optB86b-vdW gives tetragonal BiBaSe$_{2}$F [P4/nmm] a formation energy of -1.83 eV per atom.

r2SCAN meta-GGA predicts that orthorhombic Ti$_{3}$Ge$_{2}$Si [Pnma] has a formation energy of -0.68 eV per atom.